First-principles data

Compound & System & Functional & Remark & O-H separation at the saddle point for the dissociating bond [angstrom] & Modulus of the imaginary harmonic frequency of the transition structure on a rigid slab [cm^-1] & q$_{ads}$(TS), net Bader charge [e] & ZPE(TS) − ZPE(reactant state) [eV] \\
\hline
the reaction CH3CH2OH* → CH3CH2O* + H* on Mo(110) precovered with 10.7 F per nm² & 1.12 nm² cell & rev-vdW-DF2 & the layer has a lower arrangement that the search missed; the barrier may be too high, as the path starts above the reactants' lowest state & 1.22 & 1263 & -0.24 & -0.20 \\